First-principles data

compound, space group, theory, in-plane electron effective mass [m_e], m*_DOS (electrons) [m_e], effective density of states for electrons at T = 300 K [cm⁻³], energy separation between the two lowest conduction bands [eV], hole mass [m_e], in-plane effective mass of holes [m_e]
orthorhombic SmSBr, Pmmn, r2SCAN+rVV10, 0.84, 1.1, 2.7e+19, 0.19, 0.53, 0.35